Calculations on wurtzite ZnO with Na on 4.17% of the cation sites and Y on 4.17% of the cation sites (stress-free, one quasi-random Zn44Na2Y2O48 cell, uniform polarization reversal through the layered hexagonal structure) with DFT-LDA (remark: not checked against measurements) yield a switching barrier E_b of 97.7 meV per formula unit, a total energy change on polarization reversal with the dopant configuration frozen of 4.2 meV per formula unit and a spontaneous polarisation along c, taken as half the switched charge of 83.0 μC/cm².
With transition-state theory on r²SCAN+rVV10 with PBEsol's prefactor, we obtain for a single Au adatom at an A step (with a square microfacet) of Ru(0001) (remark: this method missed its lab check on barriers; the slab's magnetism may be an artefact) a hopping rate per path for step descent at 25 °C of 8.5e+06 s⁻¹, a hopping rate per path for step descent at 100 °C of 9.3e+07 s⁻¹, a hopping rate per path for step descent at 250 °C of 1.4e+09 s⁻¹ and a hopping rate per path for step descent at 400 °C of 6.3e+09 s⁻¹.
With PBEsol + spin-orbit coupling + Landauer transport, we obtain for Ti at the Σ3 (111)[1-10] symmetric tilt grain boundary in bcc W (substituting for W, 1.44 solute atoms per nm²) (remark: the same calculation in r2SCAN missed its lab check on pure metals' clean boundaries; the solute hardly binds there; the solute's site lies off the boundary plane; the functionals differ widely on the added resistance; may not be converged) an increase in resistance-area product over the clean boundary of 0.020 fΩ m², a RA product of 1.47 fΩ m², a R̄ of 53.7 % and an area-normalized Landauer conductance of 0.3660 ×10¹⁵ S/m².
Calculations on the Ti–Lu complex (Ti(Hf)–Lu(Hf)) in monoclinic HfO2 (space group #14) (charge +1, spin 1, about C1 symmetry, nucleus: O with 1 Ti at 2.08 Å and 2 Hf at 2.23 to 2.27 Å, with the most spin) with r²SCAN on HSE06 geometries (remark: in a test radical the isotropic part was over 25% off the all-electron value) yield a ¹⁷O isotropic hyperfine coupling constant of -43.4 MHz and a ¹⁷O anisotropic hfi parameter (A∥ − a)/2 of -53.5 MHz.